formula & case & theory & remark & result \\
\hline
tetragonal (P42/nmc) HfO2 with Zr on 25% of the cation sites & stress-free, one quasi-random Hf24Zr8O64 cell & r2SCAN+rVV10 & - & ⟨Z*⟩ of Zr 5.38 e; ⟨Z*⟩ of Hf 5.30 e; ⟨Z*⟩ of O -2.66 e \\
polar orthorhombic (Pca21) ZrO2 & (111) film at -2% biaxial strain & r2SCAN+rVV10 & - & ⟨Z*⟩ of Zr 5.38 e; ⟨Z*⟩ of O -2.69 e \\
polar orthorhombic (Pca21) ZrO2 with Se on 6.25% of the anion sites & stress-free, Zr32O60Se4 cell & r2SCAN+rVV10 & - & ⟨Z*⟩ of Zr 5.37 e; ⟨Z*⟩ of O -2.74 e; ⟨Z*⟩ of Se -1.82 e \\
N-doped m-ZrO2 (P21/c), 6.25% of anion sites substituted, with 3.12% compensating O vacancies & Zr32O58N4 cell at its equilibrium lattice parameters & r2SCAN+rVV10 & - & ⟨Z*⟩ of Zr 5.23 e; ⟨Z*⟩ of O -2.66 e; ⟨Z*⟩ of N -3.24 e \\
Zr-doped t-HfO2 (P42/nmc, 50% Zr on cation sites) & fully relaxed, single Hf16Zr16O64 SQS & r2SCAN+rVV10 & - & ⟨Z*⟩ of Zr 5.40 e; ⟨Z*⟩ of Hf 5.32 e; ⟨Z*⟩ of O -2.68 e \\
tetragonal P42/nmc ZrO2 with N occupying 3.12% of anion sites and compensating V_O on 1.56% of O sites & coherent with the polar phase's (001) plane at +2% biaxial strain, in its own energetically preferred orientation, Zr32O61N2 simulation cell & r2SCAN+rVV10 & the tetragonal cell is distorted, and is tetragonal only on average & ⟨Z*⟩ of Zr 5.20 e; ⟨Z*⟩ of O -2.62 e; ⟨Z*⟩ of N -3.20 e \\